Simulation summary

## GaInO3 in R-3, temperature: 300, bands: hse06, carriers: electrons, doping: 19
derived from HSE06 and from r2SCAN's bands fitted to HSE06's (with spin-orbit coupling) results
calculated electronic band gap Eg with SOC included: 3.42 eV
expt.: GaInO3 (β-Ga2O3 type, C2/m): band gap = 3.3 eV (approximate)

## ReTi2Zr6 in C2/m, (010) slab
r2SCAN results
E_surf: 1.77 J/m^2

## cubic CuCs2SbCl6
r2SCAN+U+rVV10 results
shear modulus μ: 13 GPa
elastic modulus: 35 GPa

## Fe4Ru4AlSi7 in P-43m
r2SCAN results
total magnetic moment per atom: 0.00 μB/atom

## bismite (Bi2O3)
r2SCANh results
ion-clamped dielectric constant: 5.51
frequency of the softest optical mode at the Brillouin-zone center: 37 cm⁻¹
highest Γ-point phonon frequency including LO–TO splitting: 588 cm⁻¹

## Ni8LaSr2CsP8 in P4mm
r2SCAN results
mass per unit volume: 5.47 g/cm³
energy relative to competing phases: 29 meV atom⁻¹
cohesion energy: 4.46 eV atom⁻¹
density of states at the Fermi level: 0.61 per eV per atom

## GdYH2O2 in P-4m2, (100) surface
r2SCAN results
E_surf: 1.09 J/m^2

## BiSn2Rh3 in P6mm
r2SCAN results
calculated band gap: 0.00 eV

## AlSi2C2N in R3m
r2SCAN results
calculated band gap: 2.76 eV

## ZB GaAs
r2SCAN results
r2SCAN electronic dielectric constant: 11.63
expt.: electronic permittivity = 10.6 (zincblende, 300 K)

## monoclinic MoO2 in P2_1/c
r2SCAN results
shear modulus μ: 133 GPa
elastic modulus: 345 GPa

## Te5Se in P2/c, (001) slab
r2SCAN results
valence band maximum below the vacuum level: 5.08 eV